Simulation summary

Compound, System, Method, Remark, Result
surface-hydroxylated (-111)-oriented monoclinic HfO2 carrying 2.3 terminally bound and 2.3 bridged OH per nm², "MoF6 adsorbed, supercell area of 1.31 nm²", ωB97M-V//r2SCAN+rVV10, not checked against measurements; includes a rearrangement of the surface; the adsorbed molecule has a nearly broken bond; the reference surface relaxed to a lower form, "molecular adsorption energy, E(surface + molecule) − E(surface) − E(molecule) -2.62 eV"
clean (100)-oriented TiN surface, "MoO2Cl2 adsorbed on a full inhibitor layer of hexafluoroacetylacetone (enol) (bound by Hhfac → C5HO2F6* + ½ H2; 2.8 per nm²), less one molecule per cell,, 10 Pa gas pressure, 1.78 nm² cell", transition-state theory on r2SCAN+rVV10, not checked against measurements; its electronic state is in doubt; with estimated vibrations, "base-10 logarithm of the equilibrium fractional coverage of the intact adsorbate at 400 °C, without reactions 0.0"
clean (0001) surface of ruthenium, "reaction Rh(acac)3 → Rh(acac)2* + acac* (Rh(acac)3 = tris(acetylacetonato)rhodium), supercell area of 1.57 nm²", r2SCAN+rVV10, not checked against measurements, "ΔE, separated reactants → adsorbed products -4.51 eV"
bare Rh(111), "reaction C4H9S* → C4H9* + S* at a full inhibitor layer of butanethiol (bound by BuSH → C4H9S* + ½ H2; 7.0 per nm²), 0.99 nm² cell", transition-state theory on r2SCAN+rVV10, this method missed its lab check on layers' densities and losses; a lower path may exist; r2SCAN+rVV10's magnetism here may be an artefact; with estimated vibrations, common logarithm of the preexponential factor (in s⁻¹) of the forward rate constant at 250 °C 12.8; lg(k_forward/s⁻¹) at 250 °C -1.0
a-Ta2O5 (4.7 OH/nm²), "reaction MoCl5 → MoCl4* + Cl* at a full inhibitor layer of acetylacetone (enol) (bound by Hacac + OH* → C5H7O2* + H2O; 3.1 per nm²), 10 Pa gas pressure, 1.27 nm² cell", transition-state theory on optB88-vdW//r2SCAN+rVV10, "not checked against measurements; a product has no bond to the surface, and might desorb; a surface atom is drawn up, over an unknown barrier; from a constrained structure, not a true saddle; one patch of a glass that a learned potential made; other bonds change too; the product can fall back, so it assumes a further step that takes 1 s; the slab has a lower form; with estimated vibrations", "log10(r_net / s⁻¹) per site at 400 °C, competing reactions neglected 2.9; log10(r_net / s⁻¹) per site at 550 °C, competing reactions neglected 0.8"
"pristine cubic TaN(100), distorted", "MoCl5 adsorbed on a full inhibitor layer of pyridine (bound by pyridine → C5H4N* + ½ H2; 5.2 per nm²), less one molecule per cell,, 10 Pa gas pressure, 1.54 nm² cell", transition-state theory on r2SCAN+rVV10, "not checked against measurements; each molecule is taken to wait as the bound ion; the adsorbed precursor is ionized, so this holds only at about one per cell; the ideal slab's distortion is peculiar to this cell; with estimated vibrations", "base-10 logarithm of the equilibrium fractional coverage of the intact adsorbate at 400 °C, without reactions 0.0"
a-SiO2 (4.1 OH/nm²), "reaction Mo(MeCp)(CO)2(NO) → Mo(MeCp)(CO)(NO)* + CO (Mo(MeCp)(CO)2(NO) = dicarbonyl(methylcyclopentadienyl)(nitrosyl)molybdenum) at a full inhibitor layer of (dimethylamino)trimethylsilane (bound by SiMe3(NMe2) + H* → SiC3H9* + C2H7N; 2.8 per nm²), 10 Pa gas pressure, 1.45 nm² cell", transition-state theory on optB88-vdW//r2SCAN+rVV10, not checked against measurements; one patch of a glass that a learned potential made; the slab has a lower form; with estimated vibrations, "log10(r_net / s⁻¹) per site at 150 °C, competing reactions neglected -22.0; log10(r_net / s⁻¹) per site at 250 °C, competing reactions neglected -18.2; log10(r_net / s⁻¹) per site at 350 °C, competing reactions neglected -15.6"
bare Cu(100), "reaction Ru(EtCp)2 → C14H17Ru* + H* (by C-H scission; Ru(EtCp)2 = bis(ethylcyclopentadienyl)ruthenium) at a full inhibitor layer of butanethiol (bound by BuSH → C4H9S* + ½ H2; 5.9 per nm²), 1.01 nm² cell", r2SCAN+rVV10, "not checked against measurements; a surface atom is drawn up, over an unknown barrier; crowded by its periodic images; from a constrained structure, not a true saddle; its electronic state is in doubt", energy barrier with respect to the adsorbed state 4.79 eV
clean (111) surface of iridium, "reaction Ru(EtCp)2 → Ru(EtCp)* + EtCp* (Ru(EtCp)2 = bis(ethylcyclopentadienyl)ruthenium), supercell area of 1.02 nm²", r2SCAN+rVV10, this method missed its lab check on barriers; a higher saddle may lie on the way; crowded by its periodic images, ΔE‡ relative to the separated reactants -2.40 eV
clean (110) surface of tungsten, "reaction [C5H4N]* + Ru(tmm)(CO)3 → [C5H4N]Ru(tmm)(CO)2* + CO (Ru(tmm)(CO)3 = tricarbonyl(trimethylenemethane)ruthenium) at a full inhibitor layer of pyridine (bound by pyridine → C5H4N* + ½ H2; 4.7 per nm²), less one molecule per cell,, 10 Pa gas pressure, 1.48 nm² cell", transition-state theory on optB88-vdW//r2SCAN+rVV10, "not checked against measurements; a structure isn't fully relaxed; an upper limit; from a constrained structure, not a true saddle; the true top may be higher; with estimated vibrations", "log10 k_fwd (k_fwd in s⁻¹, adsorbed reactant) at 250 °C -0.4"
clean (0001) surface of cobalt, "reaction [C4H10O3P]* + HfCl4 → Cl* + [C4H10O3P]HfCl3* at a full inhibitor layer of butylphosphonic acid (bound by BuPO3H2 → PC4H10O3* + ½ H2; 5.4 per nm²), less one molecule per cell,, supercell area of 1.47 nm²", optB88-vdW//r2SCAN+rVV10, not checked against measurements, "ΔE, separated reactants → adsorbed products -1.14 eV"
Si(100)-(2×1) with one Si–OH and one Si–H per dimer and all Si–OH sites along the same edge of the row, "reaction O-H* + Hf(NEtMe)4 → O-Hf(NEtMe)3* + HNEtMe (Hf(NEtMe)4 = tetrakis(ethylmethylamido)hafnium), 10 Pa gas pressure, 1.18 nm² cell", transition-state theory on HSE06-D3(BJ)//r2SCAN+rVV10, r2SCAN+rVV10 missed its lab check on sticking probabilities; an upper limit; no saddle was found, log10 of the fraction of impinging molecules that react at 250 °C 0.0